Formula & Symmetry & Functional & Result & measured \\
\hline
Ni$_{3}$MnFeGaO$_{8}$ & No. 160 & r2SCAN+U & ΔH$_{f}$ -1.6 eV per atom & - \\
Co$_{3}$MnO$_{4}$ (cobalt manganese oxide) & No. 31 & r2SCAN+U & ΔH$_{f}$ -1.4 eV per atom & - \\
InMoO$_{3}$ (indium molybdenum oxide) & No. 148 & r2SCAN+U & max. atomic moment 1.78 μB; J$_{s}$ 0.00 T; min(E$_{non}$-FM) − E$_{FM}$ -99 meV per magnetic atom & - \\
thiospinel CuNi$_{2}$S$_{4}$ & - & DFT (r2SCAN) & magnetization M 0.1 μB/atom & - \\
Fe$_{3}$AlO$_{6}$ (iron aluminum oxide) & No. 146 & DFT (r2SCAN) & calculated band gap E$_{g}$ 1.5 eV & - \\
ordered KI$_{1.5}$Cl$_{0.5}$ & No. 166 & G₀W₀@HSE06 & min. E$_{g}$^dir (G0W0, HSE06 start) 4.16 eV; minimum direct gap minus fundamental gap (G0W0 on HSE06) 0.00 eV & - \\
Sr$_{4}$ScO$_{5}$ (strontium scandium oxide) & No. 164 & DFT (r2SCAN) & ρ 4.46 g/cm3; ΔE vs. competing phases 73 meV atom⁻¹; E$_{coh}$ per atom 5.53 eV per atom; total density of states (TDOS) at E$_{F}$ 0.06 per eV per atom & - \\
ordered FeSn$_{0.5}$Ge$_{0.5}$ & No. 164 & DFT (r2SCAN) & V/N 19 Å³ per atom & - \\
InSnSiSb & No. 143 & r2SCAN+rVV10 & ΔH$_{f}$ 0.0 eV per atom & - \\
SiO$_{2}$ & No. 230 & r2SCAN0 & ΔH$_{f}$ -3.1 eV per atom & SiO2 (alpha, P3121): formation enthalpy = -910.94 kJ/mol (298 K) \\
Sr(OH)$_{2}$ & No. 41 & DFT (r2SCAN) & ρ 3.30 g/cm3; ΔE vs. competing phases 99 meV atom⁻¹; E$_{coh}$ per atom 4.30 eV per atom & - \\
ZnGeSiO$_{5}$ & No. 62 & DFT (r2SCAN) & V/N 11 Å³ per atom & - \\
ZnPdF$_{6}$ (zinc palladium fluoride) & No. 148 & DFT (r2SCAN) & magnetization M 0.0 μB/atom & - \\
ordered Sr$_{0.5}$Ca$_{0.5}$S & No. 166 & DFT (r2SCAN) & ΔH$_{f}$ -2.4 eV per atom & - \\
Sm2CrCo3Si4 & P-4m2 & DFT (r2SCAN) & V/N 16 Å³ per atom & - \\
Ca$_{2}$Ag$_{2}$SiO$_{5}$ & No. 2 & DFT (r2SCAN) & ΔH$_{f}$ -2.3 eV per atom & - \\
La$_{7}$B (lanthanum boride) & No. 25 & DFT (r2SCAN) & calculated band gap E$_{g}$ 0.0 eV & - \\
LaMg$_{2}$GaO$_{5}$ (lanthanum magnesium gallium oxide) & No. 2 & r2SCAN+rVV10 & ΔH$_{f}$ -3.0 eV per atom & - \\
Bi$_{2}$Mn$_{4}$O$_{9}$ (bismuth manganese oxide) & No. 15 & hybrid DFT (HSE06) & calculated direct band gap 1.79 eV & - \\
Ge$_{2}$Sb$_{2}$Se$_{7}$ & No. 59 & r2SCAN+rVV10 & V/N 28 Å³ per atom & - \\
Cs$_{4}$VS$_{4}$ (cesium vanadium sulfide) & No. 137 & r2SCAN+rVV10 & V/N 36 Å³ per atom & - \\
GeB$_{2}$Se$_{5}$ & No. 2 & r2SCAN+rVV10 & calculated band gap E$_{g}$ 1.9 eV & - \\
YMg$_{3}$AsP$_{2}$ & No. 160 & r2SCAN+rVV10 & ΔH$_{f}$ -1.1 eV per atom & - \\
chalcopyrite MgSiSb$_{2}$ & - & HSEsol & magnetization M 0.0 μB/atom & - \\